First-principles data

We ran r2SCAN on brittle cleavage along a (101̄0) sheet of Re solutes occupying Ta lattice sites in TaN (P6̄m2, hexagonal) (WC-type, Re at 2.95 atoms/nm² (1 per 4 primitive cells of the plane), neutral cell, cleavage between planes 1.70 Å apart, N outermost on one fracture face and Ta on the other) (remark: r2SCAN probably overstates the clean faces' magnetism) and found that its largest atomic magnetic moment (at a rigid opening of 0.45 Å) is 0.66 μB, its largest atomic magnetic moment (at a rigid opening of 0.56 Å) is 0.66 μB, its largest atomic magnetic moment (at a rigid opening of 0.65 Å) is 0.64 μB, its largest atomic magnetic moment (at a rigid opening of 1.4 Å) is 0.53 μB, its largest atomic magnetic moment (at a rigid opening of 2.2 Å) is 0.52 μB and its largest atomic magnetic moment (rigidly separated, far apart) is 0.47 μB. We ran PBEsol on rescaled r2SCAN geometries on a free-standing 0.68 nm thick (112) film of NbAs (I41md) (6 atomic layers, unlike faces with the top one Nb-terminated, with 3.2 N atoms/nm² adsorbed in an ordered layer on the top face) (remark: functionals differ widely on its moments) and found that its largest atomic magnetic moment is 0.00 μB.